First-principles data

Compound	Symmetry	System	Method	Remark	Result	experiment
NbSeSI2	No. 2	2D form, 1-layer slab	optB88-vdW	doubtful: it includes the strain energy of another functional's geometry	formation energy -0.77 eV per atom	-
LaIr2B2C(100)	No. 139	7.7 Å thick film	r2SCAN+SOC	-	calculated bandgap energy 0.00 eV	-
Y4CuSn8	No. 25	Sc(Y) (site 3 of 4), site fraction 1/8	PBEsol	-	substitutional energy 0.51 eV	-
P4N3Cl11	No. 146	Si(N), site fraction 1/6	PBEsol	-	total spin moment ms of the cell 1 Bohr magnetons; largest on-site spin moment 0.276 Bohr magnetons	-
AgHgF6	No. 2	V(F)× (site 3 of 3), 32-atom host supercell, chemical potentials taken from the elemental phases	SOGGA11	doubtful: it includes the strain energy of another functional's geometry	defect formation enthalpy ΔHf -0.65 eV	-
ordered PtS0.5Te1.5	No. 12	2D form, 2-layer	HSE06+D3(BJ)	-	calculated lowest direct band-gap energy E_dir 0.911 eV	-
D022 VPt3	I4/mmm	-	r2SCAN	-	DOS within ~0.4 eV of EF 0.849 states/eV per atom; spin polarisation of the electronic states near the Fermi level 35.91 %; largest on-site spin moment 1.310 Bohr magnetons	VPt3 (phase not stated): ordered moment 1 μB (for V, 1.7 K, atomically ordered)
Zr4Ru(110)	No. 87	11.0 Å thick film	r2SCAN	-	DOS within ~0.2 eV of EF 0.973 states/eV per atom	-
Sc2ZrAlSi	No. 123	-	r2SCAN	-	DOS within ~0.4 eV of EF 0.459 states/eV per atom; arithmetic mean of the Voigt and Reuss shear moduli 49.49 GPa; Hill Young's modulus EH 121.7 GPa; elastic modulus C11 198.2 GPa; elastic modulus C12 5.82 GPa; elastic modulus C13 8.79 GPa	-
Yb2AgAuIn4	Amm2	-	PBEsol	-	incompressibility 67 GPa	-
Mg4ScRh5	No. 123	-	r2SCAN	-	a 3.126 Å; c 15.47 Å; ρ_calc 7.216 g/cc; nearest-neighbor distance averaged over all atoms 2.686 Å; minimum distance between any two atoms 2.663 Å	-
wurtzite-stannite MgCu2SiSe4	-	Cd(Si), site fraction 1/4	r2SCAN	-	a 7.960 Å; unit-cell edge length b 6.863 Å; c 6.586 Å; ⟨dNN⟩ (dopant site, 4-fold coordination) 2.595 Å; relative variation of the volume per atom 2.379 %	-